PBEsol run on HfCu₈In₃ (No. 8), Ag_In (next to 12 Cu, 3 Hf and 1 In), 1 in every 9 substituted finished: substitutional energy = -0.20 eV
r2SCAN run on zinc-blende gallium nitride, Sc_Ga, 1 in every 16 substituted finished: substitutional energy = -1.89 eV
PBEsol run on CuHg₂GaSe₄ (No. 121), Cd_Hg, 1 in every 8 substituted finished: substitutional energy = -0.69 eV
PBEsol run on B2 PdCu, Ge_Cu, 1 in every 16 substituted finished: substitutional energy = -2.18 eV
LDA run on CoCuAl (No. 216), Pt_Cu, 1 in every 8 substituted (remark: doubtful: it includes the strain energy of another functional's geometry) finished: substitutional energy = -0.95 eV
OFR2 run on In₂PSb (No. 2), Ge_P (6-fold site), 1 in every 9 substituted (remark: doubtful: it includes the strain energy of another functional's geometry) finished: substitutional energy = 0.49 eV
r2SCAN run on tetragonal VIr, Ru_V, 1 in every 16 substituted finished: substitutional energy = 0.40 eV
BLYP run on KNaTl₂Br₄ (No. 10), Cd_Tl (site 1 of 2), 1 in every 8 substituted (remark: doubtful: it includes the strain energy of another functional's geometry) finished: substitutional energy = 1.53 eV
HSE06 run on YCrPt6 (P4/mmm), Pd substituting for Pt (next to 8 Pt and 4 Y), 1 in 24 (remark: doubtful: the cells may be in different spin or electronic states, so their differences needn't come from the stated change) finished: substitutional energy = -0.59 eV
vdW-DF-cx run on face-centered cubic cobalt, Hf_Co, 1 in every 27 substituted (remark: doubtful: it includes the strain energy of another functional's geometry) finished: substitutional energy = -0.13 eV
SevenNet-l3i5 (machine-learned potential) run on Ag₂CuTiS₄ (No. 121), Sc_Ti, 1 in every 4 substituted finished: substitutional energy = 0.06 eV
PBEsol run on Mn₂SnS₄ (No. 65), P_S (5-fold site), 1 in every 16 substituted finished: substitutional energy = 1.50 eV
r2SCAN run on NbAu2 (P6/mmm), Sb substituting for Au, 1 in 18 (remark: doubtful) finished: substitutional energy = 1.59 eV
PBEsol run on Ga₂AlB₂As₅ (No. 160), Sn_Ga (site 2 of 2), 1 in every 6 substituted finished: substitutional energy = 1.56 eV
r2SCAN run on Sn₆GeSi₅ (No. 6), Ga_Si (site 3 of 5), 1 in every 10 substituted finished: substitutional energy = -0.19 eV
PET-OMAD-S (machine-learned potential) run on La2Pd5P2 (P4/mmm), S substituting for P, 1 in 8 finished: substitutional energy = 0.16 eV
PET-OMat-S (machine-learned potential) run on TaMnB₄ (No. 191), Cr_Mn, 1 in every 8 substituted finished: substitutional energy = -0.06 eV
LDA run on CaZnSi (No. 194), Ni_Zn, 1 in every 8 substituted (remark: doubtful: it includes the strain energy of another functional's geometry) finished: substitutional energy = 0.05 eV
r2SCAN run on Ti3NbMn4 (Pmmm), W substituting for Ti (14-fold site), 1 in 12 finished: substitutional energy = -0.21 eV
HSE06 run on SiSn (No. 6), Bi_Sn (site 3 of 6), 1 in every 12 substituted (remark: doubtful) finished: substitutional energy = 0.84 eV
PBEsol run on Sc₄Rh₂CoZn (No. 166), La_Sc (next to 1 Co, 4 Rh, 6 Sc and 3 Zn), 1 in every 16 substituted finished: substitutional energy = 1.26 eV
PBEsol run on Nb₆WIr (No. 38), substitutional vanadium impurity at the niobium site (site 1 of 4), 1 in every 24 substituted finished: substitutional energy = 0.19 eV
MACE-MPA-0 (machine-learned potential) run on Zr₃PtPd₂Al₃ (No. 157), Cu_Pd, 1 in every 6 substituted finished: substitutional energy = 0.98 eV
HSE06 run on La₂Pt₃GaSi₄ (No. 21), Lu_La, 1 in every 6 substituted finished: substitutional energy = 0.82 eV
SevenNet-l3i5 (machine-learned potential) run on Mg9Si5 (P63/m), Ag substituting for Mg (4-fold site), 1 in 18 finished: substitutional energy = -0.07 eV
PBEsol run on Fe₄CoGa (No. 123), Sn_Ga, 1 in every 4 substituted finished: substitutional energy = 0.96 eV
LAK run on Ga2Al4AsSb5 (Pmm2), Pb substituting for Ga, 1 in 8 (remark: doubtful: it includes the strain energy of another functional's geometry) finished: substitutional energy = 1.34 eV
TM run on NbRhCuIn (No. 216), Hf_Nb, 1 in every 8 substituted (remark: doubtful: it includes the strain energy of another functional's geometry) finished: substitutional energy = -0.79 eV
vdW-DF3-opt1 run on CaF2-type cobalt disilicide, Be_Si, 1 in every 32 substituted (remark: doubtful) finished: substitutional energy = 1.01 eV
PBEsol run on BaAuSn₃ (No. 107), Pd_Au, 1 in every 5 substituted (remark: doubtful) finished: substitutional energy = -0.74 eV
PET-OMat-S (machine-learned potential) run on Cd₃Zn₅S₅Se₃ (No. 8), P_Se (next to 2 Cd and 2 Zn), 1 in every 6 substituted finished: substitutional energy = 1.59 eV
r2SCAN+D3(BJ)-ATM run on Sr₂HgO₂Br₂ (No. 12), In_Hg, 1 in every 4 substituted finished: substitutional energy = 0.19 eV